First-principles data

iron monosilicide (FeSi), (001)-oriented slab, ~9 Å thick, outermost Fe replaced by Pd | r2SCAN+rVV10 (remark: doubtful) | E_vac − E_CBM: 4.6 eV
HInO2 (space group Pmn21), (100) surface plane, film thickness 6.5 Å | DFT-LDA | film thickness (nucleus to nucleus): 5.222 Å